formula  symmetry  system  functional  ⟨dNN⟩ [Å]  slab thickness d between the centres of the outermost atoms [Å]  minimum atomic pair distance r_min [Å]
Bi1 Nb1  I41md, no. 109  (110) face, film 5.5 angstroms in thickness  GGA-PBE  2.787  4.179  2.587